First-principles data

| formula | case | method | remark | s-orbital spin population in the atom's PAW sphere [electrons] | p-projected spin density integrated over the atomic PAW sphere [electrons] | d-orbital spin population in the atom's PAW sphere [electrons] |
|---|---|---|---|---|---|---|
| InGaZnO4 in a low-density amorphous state at 4.75 g/cm³ | In atom (neighbours O at 2.05, 2.07, 2.09 and 2.10 Å; nearest metal Ga at 3.17 Å; 4.37 Å from the defect) at an O vacancy (charge +1; the missing O was bonded to 1 In and 2 Ga; nearest metals In at 1.7 Å, Ga at 1.8 Å, Ga at 2.3 Å, Ga at 3.2 Å and Ga at 3.6 Å) | DFT-r2SCAN | a learned potential made the glass; this form is never the stable one in HSE06 | 0.002 | 0.001 | 0.000 |